When a 2D sheet of HfPt2S6 (R-3) (2-layer stack) is calculated with PET-OMAD-S+D3(BJ) (machine-learned potential), the cleavage energy is 0.72 J/m^2.

When a sheet of Hf3Ti2S2Se8 (C2/m) (2 layers) is calculated with rVV10, the cleavage energy is 0.42 J/m^2.

When a 2D sheet of MoSSe (R3m) (2-layer stack) is calculated with rVV10, the cleavage energy is 0.48 J/m^2.

We ran rVV10 on a 2D sheet of NbReS4 (P-1) (1-layer) and found that its cleavage energy is 0.46 J/m^2.